Simulation summary

[RPBE//rev-vdW-DF2] Ru(0001): cyclo[C(CH2)CHCHCHCH]* → cyclo[C(CH)CHCHCHCH]* + H* (remark: not checked against measurements): ΔrE for separately adsorbed species = 0.31 eV
[HSE06-D3(BJ)//r2SCAN+rVV10] SiOCH, modeled as methylated amorphous SiO2 with 2.8 Si-CH3 and 1.4 OH per nm², reaction [C2H3O2]* + RuCpEt(CO)2 → [C2H3O2]Ru(C5H5)Et(CO)* + CO (RuCpEt(CO)2 = dicarbonyl(cyclopentadienyl)(ethyl)ruthenium) at a full inhibitor layer of acetic acid (bound by AcOH + OH* → C2H3O2* + H2O; 0.7 per nm²), 1.45 nm² cell (remark: not checked against measurements; one patch of a glass that a learned potential made; the slab may have a lower form): E(adsorbed products) − E(separated reactants) = 1.24 eV, reaction energy including product desorption, relative to the separated reactants = 1.49 eV
[rev-vdW-DF2] surface reaction Nb(CH3O)2_ads + H_ads → Nb(CH3O)_ads + CH3OH_ads on Si-terminated NbSi2(10-12) (remark: this method puts whole depositions too far uphill): ΔrE for separately adsorbed species = 0.98 eV
[optB88-vdW//rev-vdW-DF2] CH3C(C)N(ads) → CH2C(C)N(ads) + H(ads) on Al-terminated Al3Ta(110) (remark: not checked against measurements): ΔrE for separately adsorbed species = 0.85 eV
[RPBE//r2SCAN+rVV10] 4H-SiC (000-1) surface with the remaining sites H-covered, reaction CH3* → CH2* + H* (decomposition of an adsorbed fragment; the group's H moves to a surface C atom that is two bonds from its site) at two neighbouring top atoms (C-CH3 and bare C), 0.98 nm² cell (remark: not checked against measurements): reaction energy ΔE = -0.13 eV
[r2SCAN+rVV10//rev-vdW-DF2] reaction Mo(CH2CHCH2)Cp(CO)2* + H* → Mo(CH2CHCH2)(CO)2* + CpH* on Mo(110) (remark: this method puts whole depositions too far uphill): ΔrE for separately adsorbed species = 0.07 eV
[RPBE//rev-vdW-DF2] Al(CH3)F2* → Al(CH3)F* + F* on Rh(211) (remark: this method puts whole depositions too far uphill): ΔrE for separately adsorbed species = 0.86 eV
[r2SCAN+rVV10//rev-vdW-DF2] reaction Ti(N(CH3)2)Cl* → TiCl* + N(CH3)2* on Si-terminated C49-TiSi2(021) (axes a < c < b) (remark: this method puts whole depositions too far uphill): ΔrE for separately adsorbed species = -0.21 eV
[optB88-vdW//rev-vdW-DF2] surface step AlH2(N(CH3)3)* → AlH(N(CH3)3)* + H* on the Al-terminated Al3Ti(110) surface (remark: this method puts whole depositions too far uphill): ΔrE for separately adsorbed species = 0.22 eV
[RPBE//rev-vdW-DF2] the reaction TiH(NH2)Cl* → Ti(NH2)Cl* + H* on N/Ti-terminated TiN(100) (remark: this method puts whole depositions too far uphill): ΔrE for separately adsorbed species = 0.83 eV
[r2SCAN+rVV10] fluorosilicate glass (SiOF) with 7% F (modelled as Si36F8O68), reaction Si-F + HCl → Si-Cl + HF of one molecule with one Si-F bond, lowest found in a search over such bonds (remark: this method missed its lab check on reaction energies; the glass is a bond-switching model): energy change on reaction (starting from the free gas and the empty glass, by-product lost to the gas phase, negative if energetically favoured) = 0.46 eV
[r2SCAN+rVV10//rev-vdW-DF2] NiAl(110) surface reaction AlH(N(CH3)2) → Al(N(CH3)2) + H (Al/Ni termination, all species adsorbed) (remark: this method puts whole depositions too far uphill): ΔrE for separately adsorbed species = -0.06 eV
[r2SCAN+rVV10] otherwise clean Si(001)-(2×1) surface, reaction AsH2* → AsH* + H* (decomposition of an adsorbed fragment; the group's H moves to a surface Si atom that is two bonds from its site, and its As atom bonds to a surface Si atom that is two bonds from its site) at the two atoms of one dimer (Si-AsH2 and Si-H), 2.36 nm² cell (remark: not checked against measurements; a bare dimer is flat rather than buckled in some state; its electronic state is in doubt): reaction energy ΔE = -0.73 eV
[r2SCAN+rVV10//rev-vdW-DF2] loss of a C atom from CHC* to give CH* + C* on an Al-terminated θ-CuAl2(001) slab (remark: not checked against measurements; the surface itself rearranges): ΔrE for separately adsorbed species = -0.64 eV
[RPBE//rev-vdW-DF2] reaction TaH(Cp)* → Ta(Cp)* + H* on Si-terminated TaSi2(10-12) (remark: this method puts whole depositions too far uphill): ΔrE for separately adsorbed species = 0.05 eV
[r2SCAN+rVV10//rev-vdW-DF2] reaction NH* + O* → OH* + N* on Ni/Si-terminated NiSi(010) (axes b < a < c) (remark: not checked against measurements): ΔrE for separately adsorbed species = 0.65 eV